1. YNi3Mn2 (P6/mmm): HSE06 hybrid DFT (remark: without LO-TO splitting) ω_max(Γ) 293 cm⁻¹
2. Rh7Sn (Fm-3m): HSE06 hybrid DFT (remark: doubtful) DOS near E_F (about ±0.2 eV) 0.907 states/eV per atom
3. AgPdSn (Imm2): OFR2 DOS near E_F (about ±0.2 eV) 0.305 states/eV per atom, mean Fermi velocity ⟨v_F⟩ 9.865 10⁵ m/s
4. IrGe2 (Fm-3m): MS0 (remark: doubtful) mean Fermi velocity ⟨v_F⟩ 7.427 10⁵ m/s
5. Be2ZnCdSe4 (I-4): HSE06 hybrid DFT cell volume per atom 21.0 Å3/atom
6. CoGe2I6 (C2/m): r2SCAN meta-GGA largest local spin magnetic moment μ_spin 2.529 μB
7. YTeBr (Pmmn): HSE06+D3 cell parameter a 4.222 angstrom, cell parameter along the b axis 6.079 angstrom, c-axis lattice parameter 8.269 angstrom, mass density 4.639 g/cm3, average distance from each atom to its closest neighbor 2.887 angstrom, shortest Y–neighbor distance in the first coordination shell 2.808 angstrom
8. Zr4GaSi (I422): DFT-LDA DOS near E_F (about ±0.2 eV) 0.778 states/eV per atom
9. Ru2AgCu3 (Amm2), at 6 GPa: HSE06 hybrid DFT DOS near E_F (about ±0.2 eV) 0.645 states/eV per atom
10. FeNiSi2 (P4/mmm): DFT-LDA net spin moment 0.10 μ_B/atom
11. MgHfCoGa (F-43m), on the lattice of MgHfRhGa: SevenNet-l3i5 (machine-learned potential) (remark: without LO-TO splitting) ω_max(Γ) 208 cm⁻¹
12. Li2Mg2SbAs (P4mm): r2SCAN meta-GGA cell volume per atom 22.3 Å3/atom
13. ordered Mg0.75Zn0.25Te (P-43m): DFT (PBEsol) calculated direct band gap 1.842 eV
14. YLu5Ru4In2 (I4/mmm): PET-MAD-S 1.6 (machine-learned potential) Hill shear modulus 48.01 GPa, E_Hill 123.2 GPa, frequency of the highest optical mode at Γ in the computed cell 193.6 cm⁻¹, enthalpy of mixing ΔH_mix from the P4/mmm end members Y3Ru2In and Lu3Ru2In 8.691 meV/atom, ν_H 0.283, polycrystalline longitudinal sound velocity 3.825 km s⁻¹
15. Cs2Ag2TiSe4 (C222): HSE06 hybrid DFT calculated direct band gap 2.699 eV, hole effective mass (harmonic mean over directions) 0.718 m0
16. MoFe2AlN (P4/mmm): SevenNet-l3i5 (machine-learned potential) C44 65.02 GPa, ν_H 0.364, polycrystalline longitudinal sound velocity 7.166 km s⁻¹, shear sound speed (polycrystalline) 3.308 km s⁻¹, Debye temperature derived from elastic moduli 492.7 K
17. Zn4Al (Cmmm): r2SCAN meta-GGA mass density 5.917 g/cm3, average distance from each atom to its closest neighbor 2.579 angstrom, cell parameter a 4.420 angstrom, cell parameter along the b axis 8.362 angstrom, c-axis lattice parameter 4.381 angstrom, mean bond length between the Zn site and its 11 nearest neighbours 2.798 angstrom
18. Ba2GaNbO6 (Fm-3m): MACE-MPA-0+D3(BJ) (machine-learned potential) ΔE_f -2.84 eV atom⁻¹
19. AuInBi (P63mc): PET-OMat-S (machine-learned potential) incompressibility 51 GPa
20. Li2HgI4 (I-42m), at 0.5 GPa: DFT (PBEsol) cell volume per atom 34.0 Å3/atom
21. NaAuZn2Sn (I4mm): DFT (PBEsol) cell volume per atom 20.2 Å3/atom
22. Cs2NaInH6 (Fm-3m): HSE06 hybrid DFT calculated band gap E_g 2.21 eV
23. Ba2La4SO7 (R3m), +4.5% biaxial strain in the (0001) plane, other dimensions held: PET-OMAD-S+D3(BJ) (machine-learned potential) E_strain 30.04 meV/atom, mean in-plane stress (negative in compression) 4.788 GPa
24. SnBi4Se7 (P-3m1): vdW-DF-cx ΔE_f -0.44 eV atom⁻¹
25. SnHgSe2 (R3m): PET-MAD-S 1.6 (machine-learned potential) C11 63.59 GPa, C12 30.95 GPa, C13 38.22 GPa, C33 90.71 GPa, C44 -14.35 GPa
26. Cu2ZnI4 (I-42m): SCAN+rVV10 ΔE_f -0.56 eV atom⁻¹
27. L21 MnRu2Sb: r2SCAN meta-GGA cell parameter a 6.204 angstrom, mass density 10.54 g/cm3, average distance from each atom to its closest neighbor 2.687 angstrom [measured: a = 6.201 Å (L21, 298 K)]
28. ordered Si0.5Ge0.375Sn0.125 (Cm), -1% biaxial strain in the (001) plane: HSEsol (remark: doubtful) calculated band gap E_g 0.22 eV
29. CuAlS2 (P63/mmc), +2.4% uniaxial strain along [11-20]: r2SCAN+D3(BJ)-ATM calculated band gap E_g 1.70 eV [measured: unstrained CuAlS2 (chalcopyrite, I-42d): band gap 3.5 eV]
30. Cd2Si2AsP3 (C2), on the lattice of Cd2Ge2AsP3: PET-MAD-S 1.6 (machine-learned potential) (remark: without LO-TO splitting) ω_max(Γ) 428 cm⁻¹
31. SrMg2N2 (P-3m1), -0.75% uniaxial strain along [1-100]: r2SCAN meta-GGA E_strain 0.491 meV/atom, tension-positive uniaxial stress -1.344 GPa
32. KSnFI2 (P21/m): rVV10 ΔE_f -1.73 eV atom⁻¹